Simulation summary

## wurtsalt ZrZnN2
PBEsol results
theoretical VBM–CBM gap: 2.06 eV

## orthorhombic AgNaSe (#67)
HSE06 results
theoretical VBM–CBM gap: 2.85 eV

## rhombohedral Ni2CoRuSi8 (#166), at 9 GPa
HISS results
theoretical VBM–CBM gap: 0.00 eV

## trigonal MgGeZn4O6 (#143)
r2SCAN results
theoretical VBM–CBM gap: 2.07 eV

## trigonal Al5Ni (#164)
MN12-SX results
theoretical VBM–CBM gap: 0.00 eV

## rhombohedral CdRbK3P2 (#160)
M06-SX results
theoretical VBM–CBM gap: 1.23 eV

## stibivanite (Sb2VO5) (C2/c), spins alternating (001) planes
mTASK results
theoretical VBM–CBM gap: 2.42 eV

## tetragonal FeCsSb (#129)
mBEEF results
theoretical VBM–CBM gap: 0.00 eV

## orthorhombic MnHf2CrZr2 (#63), on the lattice of Zr2CrTi2Mn
HISS results
remark: doubtful: it relaxed to a cell whose proportions differ from the given one's by over 8%
theoretical VBM–CBM gap: 0.00 eV

## tetragonal ZnNa2SiTe4 (#82)
B3LYP results
theoretical VBM–CBM gap: 2.92 eV

## hexagonal OsN3O3Br (#186)
HISS results
theoretical VBM–CBM gap: 2.45 eV

## tetragonal Ga3InP4 (#115)
LDA results
theoretical VBM–CBM gap: 1.26 eV